Calculated properties

Crystal & Case & Functional & Remark & Net Ru growth per cycle (100 °C) [atoms/nm²] \\
\hline
three-reactant thermal ALD of ruthenium on the Ru(0001) facet, with a Ru(CO)$_5$ dose, then an O$_2$ dose, then a H$_2$ dose & doses: 10 Pa for 2 s then 100 Pa for 10 s then 100 Pa for 10 s, with 5 s purges & a mean-field microkinetic model on r2SCAN+rVV10//rev-vdW-DF2 (worse than guessing on published processes) & this model missed its lab check; the model has no sink for the precursor's carbon, so any that stays limits growth; self-limited growth & 4.3 \\